GGA-PBEsol gives Ag2MgCa in No. 225 a ΔHf of -0.2 eV/atom.

r²SCAN predicts that AlIn5Sr2 in No. 123 has a ΔHf of -0.3 eV/atom.

r²SCAN gives Rb5As4 in No. 12 a ΔHf of -0.6 eV/atom.

r²SCAN gives Be3Pt4 in No. 141 a ΔHf of -0.7 eV/atom.

r2SCAN+rVV10 gives AuPF2 in I-42d a ΔHf of -1.5 eV/atom.

r²SCAN gives Bi2Pb5Hg in No. 139 a ΔHf of 0.0 eV/atom.

r2SCAN+rVV10 predicts that ThCN in No. 12 has a ΔHf of -1.2 eV/atom.

r²SCAN gives LiTcN2 in P63/mmc a ΔHf of -0.6 eV/atom.

r²SCAN gives TiFeH2 in Cmmm a ΔHf of -0.2 eV/atom.

r²SCAN gives PaZn2Al2 in I4/mmm a ΔHf of -0.2 eV/atom.

r²SCAN gives AlCdZr3 in No. 63 a ΔHf of -0.3 eV/atom.

r²SCAN predicts that LiSiBO4 in No. 82 has a ΔHf of -2.8 eV/atom.

r²SCAN gives MoTa in No. 65 a ΔHf of -0.1 eV/atom.

r²SCAN predicts that In3ZrSiTe in No. 129 has a ΔHf of -0.4 eV/atom.

r²SCAN predicts that Sb3O6B in No. 176 has a ΔHf of -1.7 eV/atom.

r2SCAN+rVV10 gives NiScP in No. 62 a ΔHf of -1.3 eV/atom.

r2SCAN+rVV10 predicts that Lu2SbCl2 in No. 164 has a ΔHf of -1.8 eV/atom.

r2SCAN+rVV10 gives Nb2Rb2OSe5 in No. 4 a ΔHf of -1.4 eV/atom.

GGA-PBEsol gives ScWC2 in P63/mmc a ΔHf of -0.5 eV/atom.

r²SCAN gives Sr6Na2N3 in No. 166 a ΔHf of -0.6 eV/atom.

r2SCAN+rVV10 gives Cu2Ca2Cl in No. 194 a ΔHf of -0.9 eV/atom.

r²SCAN gives AgBaP in No. 194 a ΔHf of -0.9 eV/atom.

r²SCAN predicts that KGeIF2 in No. 11 has a ΔHf of -2.0 eV/atom.

r²SCAN gives ZnAgMgLi in No. 216 a ΔHf of -0.1 eV/atom.

r2SCAN+rVV10 predicts that VK3O4 in No. 121 has a ΔHf of -2.3 eV/atom.

r2SCAN+rVV10 predicts that GeN2H4 in No. 60 has a ΔHf of -0.2 eV/atom.

r²SCAN gives PtW in No. 51 a ΔHf of -0.2 eV/atom.

r2SCAN+rVV10 predicts that HgO in No. 63 has a ΔHf of -0.4 eV/atom. Experimentally, HgO (red, orthorhombic, Pnma) has a formation enthalpy of -90.7 kJ/mol (298 K).

r2SCAN+rVV10 gives CaIr2Si2 in I4/mmm a ΔHf of -1.0 eV/atom.

r²SCAN gives Na2Au in Pnma a ΔHf of -0.2 eV/atom.

r2SCAN+rVV10 gives HCl in No. 198 a ΔHf of -0.6 eV/atom.

r²SCAN predicts that CrAgGeS4 in No. 10 has a ΔHf of -0.5 eV/atom.